First-principles data

According to DFT (r2SCAN), the (100) surface of ZrTi3N4 (I4/mmm) (10.8 Å film) has a DOS within ~0.2 eV of EF of 0.410 states/eV per atom.
At the DFT (r2SCAN) level, a neutral native Pb interstitial (Pb_i) in orthorhombic Pb6Sn2Se3Te5 (Amm2) (32-atom supercell, referenced to the pure elements) shows a formation energy of 2.4 eV.
At the optB88-vdW level, the (001) surface of Ta2AlO6 (P42/mnm) (17.9 Å film) shows an electron affinity (EA) of 4.5 eV.
At the DFT (r2SCAN) level, a neutral Sr antisite on the Ca site (Sr_Ca) in trigonal SrCaSi (P31m) (calculated in a cell of 27 atoms) shows a calculated gap between the highest occupied and lowest unoccupied levels of 0.017 eV.
At the DFT (PBEsol) level, the orthorhombic Hg2ZnO3(100) surface (Cmc21) (15.8 Å slab) shows an ionisation energy of 5.2 eV.
According to DFT (PBEsol), cubic TiRuRhIn (F-43m) has a Poisson's ratio (Voigt–Reuss–Hill average) of 0.305, a polycrystalline P-wave velocity of 5.773 km/s, a polycrystalline shear wave velocity of 3.059 km/s, a Debye temperature from elastic constants of 411.7 K and an average electron speed at the Fermi level of 3.507 10⁵ m/s.
According to HSEsol, monoclinic LiPoO2Br (P21/m) has an average electron effective mass of 0.97 m_0.
According to r²SCAN+rVV10, a neutral missing Al atom (V_Al) (site 2 of 3) in rhombohedral InGa3Al3P7 (R3m) (calculated in a cell of 42 atoms) has a net spin magnetic moment per cell of 2.914 Bohr magnetons and a highest spin moment of any atom of 0.409 Bohr magnetons.
At the DFT (r2SCAN) level, Fe on the Co site (Fe_Co) in rhombohedral Sc2Ru3Co (R-3m) (substituted fraction x = 1/4) shows a cell parameter a of 5.153 Å, a c of 12.22 Å, a mean distance between the dopant and its 6 nearest neighbours of 2.521 Å and a per-atom volume change ΔV/V0 of 0.462 %.
At the DFT (PBEsol) level, the tetragonal VAu3(110) surface (P4/nmm) (6.6 Å slab) shows a DOS within ~0.2 eV of EF of 0.712 states/eV per atom, a spin polarisation near the Fermi level of -13.62 % and a highest spin moment of any atom of 1.209 Bohr magnetons.
According to r²SCAN+D3(BJ), the tetragonal TiRuPtAl(110) surface (P4mm) (6.6 Å slab) has a DOS within ~0.2 eV of EF of 0.431 states/eV per atom.
According to DFT (PBEsol), the tetragonal BaPd2Au4(101) surface (I4/mmm) (12.9 Å slab) has an electron work function of 4.9 eV.